HSE06 predicts that orthorhombic HfTi2Pt [Ama2, No. 40] has an enthalpy of formation of -0.6 eV/atom.
HSE06 predicts that tetragonal Mn4Pt4Ni [I4/mmm, No. 139] (remark: not the ground state; doubtful: it includes the strain energy of another functional's geometry) has an enthalpy of formation of -0.4 eV/atom.